Ca$_2$La$_2$Ag$_2$SeS$_5$ (#8) by MS1 (remark: doubtful: it includes the strain energy of another functional's geometry) → formation energy per atom -1.65 eV per atom
CdHg$_2$In$_3$Sb$_3$S$_3$ (#8) by DFT-PBEsol → formation energy per atom -0.19 eV per atom
W$_2$GaP (#99) by PET-OMAD-S (machine-learned potential) → formation energy per atom -0.11 eV per atom
Cs$_2$CaMgF$_6$ (#225) by PET-MAD-S 1.6 (machine-learned potential) → formation energy per atom -3.64 eV per atom
CaMg5P4 (P-3m1) by SG4 → formation energy per atom -0.76 eV per atom
In$_2$Al$_4$N$_3$P$_3$ (#156) by DFT (LDA) (remark: doubtful: it includes the strain energy of another functional's geometry) → formation energy per atom -0.52 eV per atom
CuNb$_3$O$_8$ (#15) by DFT-HSE06 → formation energy per atom -2.43 eV per atom
LiAcPb$_2$Se$_4$ (#139) by r2SCAN+SOC → formation energy per atom -1.26 eV per atom
ordered SnS$_{0.2}$Se$_{0.8}$ (#12) by DFT-HSE06 → formation energy per atom -0.38 eV per atom
Ga$_4$BAs$_3$Sb$_2$ (#160) by DFT-PBEsol → formation energy per atom 0.01 eV per atom
RhPt$_2$Sn$_2$ (#164) by DFT-HSE06 → formation energy per atom -0.47 eV per atom
Ni$_7$Ge (#225) by DFT-HSE06 (remark: doubtful) → formation energy per atom -0.22 eV per atom
SrMg$_2$CuGa (#107) by SOGGA11 → formation energy per atom -0.26 eV per atom
Ba$_2$ScSbO$_6$ (#225) by GAM → formation energy per atom -2.39 eV per atom
Na$_2$LaYSe$_4$ (#10) by MACE-MPA-0 (machine-learned potential) → formation energy per atom -1.74 eV per atom
K5NaO2Po (P4/mmm) by r2SCAN+D3(BJ)-ATM → formation energy per atom -1.16 eV per atom
ZrTi$_2$CuN (#123) by DFT-PBEsol → formation energy per atom -0.85 eV per atom
W$_3$Te$_4$S$_2$ (#1) by r2SCAN+rVV10 → formation energy per atom -0.36 eV per atom
MgTa$_2$C (#194) by MACE-MPA-0 (machine-learned potential) → formation energy per atom -0.29 eV per atom
Li2CuBiS4 (I-42m) by r2SCAN+SOC → formation energy per atom -0.64 eV per atom
Ti$_4$C (#141) by DFT-HSE06 (remark: doubtful: it includes the strain energy of another functional's geometry) → formation energy per atom -0.30 eV per atom
LiAlS$_2$ (#122) by PET-OMAD-S (machine-learned potential) → formation energy per atom -1.28 eV per atom
YAlO$_2$S (#99) by BLYP → formation energy per atom -2.95 eV per atom
MgBi2O6 (C2/m) by DFT-PBEsol → formation energy per atom -1.01 eV per atom